Simulation summary

tetragonal MgCa$_{4}$O$_{5}$ (I4), gap: HSE06, wavelength: 589, thickness: 500 by r2SCAN with independent particles and HSE06's gap, at 589 nm => refractive index n at 589 nm (below the direct band gap) 1.83, optical birefringence at λ = 589 nm (provided ħω is below the direct bandgap) 0.002
hexagonal Sn$_{3}$BaO$_{4}$ (P$\bar{6}$2c), gap: G0W0, wavelength: 589, thickness: 500 by r2SCAN+rVV10 with independent particles and G0W0's gap, at 589 nm => refractive index n at 589 nm (below the direct band gap) 2.40, optical birefringence at λ = 589 nm (provided ħω is below the direct bandgap) 0.078
witherite (BaCO$_{3}$), gap: HSE06, wavelength: 589, thickness: 500 by r2SCAN with independent particles and HSE06's gap, at 589 nm => refractive index n at 589 nm (below the direct band gap) 1.66, optical birefringence at λ = 589 nm (provided ħω is below the direct bandgap) 0.153
Y3VO6 (Cmc21), gap: HSE06, wavelength: 589, thickness: 500 by r2SCAN+U with independent particles and HSE06's gap, at 589 nm => refractive index n at 589 nm (below the direct band gap) 2.01, optical birefringence at λ = 589 nm (provided ħω is below the direct bandgap) 0.060